Simulation summary

According to WC, SnLiCl$_{3}$ [P1, #1] (remark: doubtful: it includes the strain energy of another functional's geometry) has an energy of formation of -1.35 eV per atom. According to r²SCAN, HfZr4C4As [I4/mmm] has an energy of formation of -0.92 eV per atom.